Simulation summary

We ran r2SCAN on a missing O atom complexed with Mg substituting for Ti in tetragonal SrTiO3 (No. 140) (q = 0, O site (2 Ti at 1.96 Å, 4 Sr at 2.76 Å)) (remark: such values missed their lab check) and found that its initial-state O 1s core-level binding-energy shift relative to the perfect crystal, averaged over 3 atoms 2.1 Å from the defect center is -0.22 eV, its initial-state chemical shift of the oxygen 1s binding energy for one atom 2.2 Å from the centre of the defect, referenced to the perfect lattice is -0.23 eV, its initial-state chemical shift of the oxygen 1s binding energy for one atom 3.0 Å from the centre of the defect, referenced to the perfect lattice is -0.21 eV, its initial-state O 1s core-level binding-energy shift relative to the perfect crystal, averaged over 3 atoms 3.3 Å from the defect center is 0.12 eV, its initial-state chemical shift of the oxygen 1s binding energy for one atom 3.4 Å from the centre of the defect, referenced to the perfect lattice is 0.06 eV and its initial-state chemical shift of the oxygen 1s binding energy for one atom 4.9 Å from the centre of the defect, referenced to the perfect lattice is 0.73 eV. When Zr substituting for La complexed with Al substituting for La in A-type La2O3 (q = +1) is calculated with r2SCAN (remark: such values missed their lab check), the initial-state chemical shift of the oxygen 1s binding energy for one atom 0.9 Å from the centre of the defect, referenced to the perfect lattice is 0.42 eV, the initial-state chemical shift of the oxygen 1s binding energy for one atom 2.1 Å from the centre of the defect, referenced to the perfect lattice is -0.10 eV, the initial-state O 1s core-level binding-energy shift relative to the perfect crystal, averaged over 2 atoms 2.6 Å from the defect center is 0.36 eV, the initial-state O 1s core-level binding-energy shift relative to the perfect crystal, averaged over 2 atoms 2.9 Å from the defect center is 0.22 eV, the initial-state O 1s core-level binding-energy shift relative to the perfect crystal, averaged over 2 atoms 3.0 Å from the defect center is 0.41 eV and the initial-state chemical shift of the oxygen 1s binding energy for one atom 3.8 Å from the centre of the defect, referenced to the perfect lattice is 0.54 eV. We ran r2SCAN on Hf on Y's site next to interstitial O in cubic Y2O3 (Ia-3) (charge +1, on the Y site with 6 O at 2.25 to 2.33 Å) (remark: such values missed their lab check) and found that its initial-state chemical shift of the oxygen 1s binding energy for one atom 3.1 Å from the centre of the defect, referenced to the perfect lattice is 0.68 eV, its initial-state chemical shift of the oxygen 1s binding energy for one atom 3.5 Å from the centre of the defect, referenced to the perfect lattice is 0.23 eV, its initial-state chemical shift of the oxygen 1s binding energy for one atom 3.8 Å from the centre of the defect, referenced to the perfect lattice is 0.25 eV, its initial-state chemical shift of the oxygen 1s binding energy for one atom 3.9 Å from the centre of the defect, referenced to the perfect lattice is 0.23 eV and its initial-state chemical shift of the oxygen 1s binding energy for one atom 4.1 Å from the centre of the defect, referenced to the perfect lattice is 0.39 eV. We ran r2SCAN on Zr substituting for Hf complexed with Ti substituting for Hf in monoclinic HfO2 (No. 14) (q = 0) (remark: such values missed their lab check) and found that its initial-state chemical shift of the oxygen 1s binding energy for one atom 0.5 Å from the centre of the defect, referenced to the perfect lattice is 0.29 eV, its initial-state chemical shift of the oxygen 1s binding energy for one atom 2.3 Å from the centre of the defect, referenced to the perfect lattice is 0.03 eV, its initial-state chemical shift of the oxygen 1s binding energy for one atom 2.4 Å from the centre of the defect, referenced to the perfect lattice is -0.04 eV, its initial-state chemical shift of the oxygen 1s binding energy for one atom 2.5 Å from the centre of the defect, referenced to the perfect lattice is 0.06 eV, its initial-state chemical shift of the oxygen 1s binding energy for one atom 2.8 Å from the centre of the defect, referenced to the perfect lattice is 0.42 eV and its O 1s BE shift vs. the defect-free crystal in the initial-state approximation (single atom 2.9 Å from the defect centre, 3rd highest in value of 3 environments at this distance) is -0.17 eV. We ran r2SCAN on N substituting for O complexed with N substituting for O in α-quartz GeO2 (No. 152) (q = 0) (remark: such values missed their lab check) and found that its initial-state chemical shift of the oxygen 1s binding energy for one atom 5.2 Å from the centre of the defect, referenced to the perfect lattice is -0.11 eV, its initial-state chemical shift of the oxygen 1s binding energy for one atom 5.3 Å from the centre of the defect, referenced to the perfect lattice is -0.12 eV and its initial-state chemical shift of the oxygen 1s binding energy for one atom 6.7 Å from the centre of the defect, referenced to the perfect lattice is -0.11 eV. When Ga substituting for Zr complexed with Cl substituting for O in baddeleyite (ZrO2) (O site (3 × Zr, 2.05–2.16 Å), q = -2) is calculated with r2SCAN (remark: such values missed their lab check), the initial-state O 1s core-level binding energy shift relative to the pristine crystal for an atom 3.4 Å from the defect center (higher value of 2 inequivalent site types at that distance) is -0.12 eV, the initial-state O 1s core-level binding-energy shift relative to the perfect crystal (single atom 3.5 Å from the defect center, lower value of the 2 inequivalent sites at that distance) is -0.80 eV, the initial-state O 1s core-level binding energy shift relative to the pristine crystal for an atom 3.5 Å from the defect center (higher value of 2 inequivalent site types at that distance) is 0.08 eV, the initial-state chemical shift of the oxygen 1s binding energy for one atom 3.8 Å from the centre of the defect, referenced to the perfect lattice is -0.27 eV and the initial-state chemical shift of the oxygen 1s binding energy for one atom 3.9 Å from the centre of the defect, referenced to the perfect lattice is -0.52 eV. We ran r2SCAN on S substituting for O complexed with Be substituting for Ga in monoclinic Ga2O3 (+1 charge state, on the gallium site coordinated by 4 O at 1.84 to 1.87 Å and the oxygen site coordinated by 3 Ga at 1.84 to 1.94 Å) (remark: such values missed their lab check) and found that its initial-state chemical shift of the oxygen 1s binding energy for one atom 2.0 Å from the centre of the defect, referenced to the perfect lattice is -0.09 eV, its initial-state O 1s core-level binding-energy shift relative to the perfect crystal (single atom 2.1 Å from the defect center, lower value of the 2 inequivalent sites at that distance) is -0.29 eV, its initial-state O 1s core-level binding energy shift relative to the pristine crystal for an atom 2.1 Å from the defect center (higher value of 2 inequivalent site types at that distance) is -0.21 eV, its initial-state chemical shift of the oxygen 1s binding energy for one atom 2.2 Å from the centre of the defect, referenced to the perfect lattice is 2.29 eV, its initial-state chemical shift of the oxygen 1s binding energy for one atom 3.1 Å from the centre of the defect, referenced to the perfect lattice is 0.23 eV and its initial-state chemical shift of the oxygen 1s binding energy for one atom 3.3 Å from the centre of the defect, referenced to the perfect lattice is 0.17 eV. When La substituting for Hf complexed with F substituting for O in ordered Hf0.5Zr0.5O2 (No. 7) (polar orthorhombic phase, alternating Hf/Zr (001) layers, charge state 0, O site coordinated by 2 Hf (2.04–2.13 Å) and 1 Zr (2.17 Å)) is calculated with r2SCAN (remark: such values missed their lab check), the initial-state O 1s core-level binding-energy shift relative to the perfect crystal (single atom 3.3 Å from the defect center, lower value of the 2 inequivalent sites at that distance) is -0.11 eV, the initial-state O 1s core-level binding energy shift relative to the pristine crystal, averaged over 2 atoms at 3.3 Å from the defect center (higher value of 2 inequivalent site types at that distance) is 0.01 eV, the initial-state chemical shift of the oxygen 1s binding energy for one atom 3.4 Å from the centre of the defect, referenced to the perfect lattice is -0.16 eV, the initial-state chemical shift of the oxygen 1s binding energy for one atom 3.7 Å from the centre of the defect, referenced to the perfect lattice is 0.02 eV, the initial-state chemical shift of the oxygen 1s binding energy for one atom 3.9 Å from the centre of the defect, referenced to the perfect lattice is -0.04 eV and the initial-state O 1s core-level binding-energy shift relative to the perfect crystal, averaged over 2 atoms 4.9 Å from the defect center is 0.23 eV.